LDA on r2SCAN+rVV10 geometries predicts that a shorted metal-ferroelectric-metal structure of Pca2_1 Hf₀.₅Zr₀.₅O₂(001) with O-terminated IrO₂(100) as top and bottom electrodes (8 cation planes thick, ordered alloy, rutile IrO2 strained to fit the film, abrupt single-domain model, polarization counted from cubic fluorite, with 1/2 O added for each outermost cation at its top interface, polarized toward the top interface) (remark: not checked against measurements; an electrode reconstructed; the reference film became distorted at an interface; includes any change in the interface's reconstruction) has an oxidation energy of the stoichiometric interface (relative to O₂ at 0 K, uncorrected) of -1.30 eV per O added.